DFT results

monoclinic Cu4Zn8Sn (space group #12), mercury-for-zinc substitution (14-fold site), 1/16 substitution by SCAN+rVV10 (remark: doubtful: it includes the strain energy of another functional's geometry) → substitution energy 0.3 eV
rhombohedral Y3ScO6 (space group #148), phosphorus-for-oxygen substitution (site 2 of 2), 1/24 substitution by PBEsol → substitution energy 6.8 eV
rhombohedral CoAg2Al2 (space group #160), copper-for-cobalt substitution, 1/7 substitution by PET-OMat-S (machine-learned potential) → substitution energy -0.4 eV
Nb3B4 (space group C2/m), Se substituting for B (9-fold site), 1 in 20 by HSE06 → substitution energy 5.1 eV
tetragonal In3Sn (space group #123), germanium-for-tin substitution, 1/8 substitution by HSE06 → substitution energy 0.5 eV
TiRh3 (space group Pm-3m), Sb substituting for Rh, 1 in 24 by TM (remark: doubtful: it includes the strain energy of another functional's geometry) → substitution energy -1.1 eV
cubic Ba2Ir3O9 (space group #197), fluorine-for-oxygen substitution (site 1 of 2), 1/18 substitution by HSE06 → substitution energy -1.8 eV
post-perovskite MgGeO3 (space group Cmcm), Te substituting for Ge, 1 in 6 by PBEsol → substitution energy 3.9 eV
In3AlP2Sb2 (space group Cmm2), Sn substituting for Sb, 1 in 8 by r²SCAN+SOC (remark: doubtful: it includes the strain energy of another functional's geometry) → substitution energy 1.1 eV
triclinic In3Ga5As7Sb (space group #1), aluminum-for-gallium substitution (site 2 of 5), 1/10 substitution by LDA (remark: doubtful: it includes the strain energy of another functional's geometry) → substitution energy -0.3 eV
monoclinic LaThPt4Si4 (space group #12), gallium-for-silicon substitution (site 2 of 2), 1/12 substitution by r2SCAN → substitution energy 0.1 eV
triclinic CaSi2O5, tin-for-silicon substitution (site 5 of 5), 1/8 substitution by MS1 (remark: doubtful: it includes the strain energy of another functional's geometry) → substitution energy 5.2 eV
triclinic W3CrB4 (space group #1), gallium-for-boron substitution (site 4 of 4), 1/16 substitution by OFR2 (remark: doubtful: it includes the strain energy of another functional's geometry) → substitution energy 2.4 eV
orthorhombic K2ZnSi2O6 (space group #20), sulfur-for-oxygen substitution (site 4 of 4), 1/24 substitution by r²SCAN+rVV10 (remark: doubtful: it includes the strain energy of another functional's geometry) → substitution energy 2.7 eV
CaF2 (space group Pnma), Er substituting for Ca, 1 in 8 by PET-OMat-S (machine-learned potential) → substitution energy 2.3 eV
NaYP2O7 (space group P21), Ge substituting for P (site 1 of 2), 1 in 8 by MACE-MPA-0 (machine-learned potential) → substitution energy 3.9 eV